DFT results

KCrF₄ (space group Cmcm); r2SCAN+U; electrons per atom (filled shells, K 3p): 6.0; band centre from the valence band top (filled shells, K 3p): -10.74 eV; electrons per atom (filled shells, Cr 3d): 3.8; band centre from the valence band top (filled shells, Cr 3d): -2.06 eV; electrons per atom (filled shells, F 2p): 5.7; band centre from the valence band top (filled shells, F 2p): -3.40 eV
Ca₃Au₃Zn (space group C2/m); DFT-r2SCAN; electrons per atom (filled shells, Au 5d): 9.8; band centre from the Fermi level (filled shells, Au 5d): -4.86 eV; electrons per atom (filled shells, Zn 3d): 10; band centre from the Fermi level (filled shells, Zn 3d): -7.63 eV
MgCd₃(SeO₃)₄ (space group P1̄); DFT-r2SCAN; electrons per atom (filled shells, Cd 4d): 9.9; band centre from the valence band top (filled shells, Cd 4d): -6.26 eV; electrons per atom (filled shells, Se 4p): 2.1; band centre from the valence band top (filled shells, Se 4p): -4.56 eV; electrons per atom (filled shells, O 2p): 5.0; band centre from the valence band top (filled shells, O 2p): -2.54 eV
C3H5N5O6 (space group P-1); r2SCAN+rVV10; electrons per atom (filled shells, C 2p): 2.3; band centre from the valence band top (filled shells, C 2p): -5.48 eV; electrons per atom (filled shells, H 1s): 0.5; band centre from the valence band top (filled shells, H 1s): -7.40 eV; electrons per atom (filled shells, O 2p): 4.4; band centre from the valence band top (filled shells, O 2p): -3.56 eV
PbCuAs2O7 (space group P21/c); r2SCAN+U; electrons per atom (filled shells, Pb 6s): 1.9; band centre from the valence band top (filled shells, Pb 6s): -4.81 eV; electrons per atom (filled shells, Pb 6p): 0.8; band centre from the valence band top (filled shells, Pb 6p): -3.24 eV; electrons per atom (filled shells, Cu 3d): 9.2; band centre from the valence band top (filled shells, Cu 3d): -3.14 eV
ScHf₅Zr₆ (space group Cmmm); DFT-r2SCAN; electrons per atom (filled shells, Sc 3d): 1.7; band centre from the Fermi level (filled shells, Sc 3d): -1.20 eV; electrons per atom (filled shells, Hf 5d): 3.0; band centre from the Fermi level (filled shells, Hf 5d): -1.45 eV; electrons per atom (filled shells, Zr 4d): 3.2; band centre from the Fermi level (filled shells, Zr 4d): -1.40 eV
LaSn₂Ge (space group P4/mmm); DFT-r2SCAN; electrons per atom (filled shells, La 5d): 2.4; band centre from the Fermi level (filled shells, La 5d): -3.06 eV; electrons per atom (filled shells, La 4f): 0.2; band centre from the Fermi level (filled shells, La 4f): -1.23 eV; electrons per atom (filled shells, Sn 5s): 1.5; band centre from the Fermi level (filled shells, Sn 5s): -7.09 eV
ScNbRh₂Bi₂ (space group Pmn2₁); DFT-r2SCAN; electrons per atom (filled shells, Bi 6s): 1.6; band centre from the valence band top (filled shells, Bi 6s): -11.62 eV; electrons per atom (filled shells, Bi 6p): 3.5; band centre from the valence band top (filled shells, Bi 6p): -3.40 eV